First-principles data

With PET-OMat-S (machine-learned potential), we obtain for AlTaC₂ [P3m1, trigonal] a formation energy per atom of 0.02 eV per atom.
Calculations on lead zirconate (PbZrO₃) [Pnma, orthorhombic] with MACE-MPA-0+D3(BJ) (machine-learned potential) yield a formation energy per atom of -2.65 eV per atom.